| compound | case | functional | remark | reacting Hf-N distance at the transition state [Å] | reacting Hf-Ru distance at the transition state [Å] | reacting N-Ru distance at the transition state [Å] |
|---|---|---|---|---|---|---|
| bare Ru(0001) | reaction Hf(NMe2)4 → Hf(NMe2)3* + NMe2* (Hf(NMe2)4 = tetrakis(dimethylamido)hafnium) at a full inhibitor layer of benzenethiol (bound by PhSH → C6H5* + S* + ½ H2; 1.9 per nm²), 1.57 nm² cell | r2SCAN+rVV10 | an unconfirmed saddle; the inhibitors move aside, over an unknown barrier | 2.92 | 3.43 | 2.43 |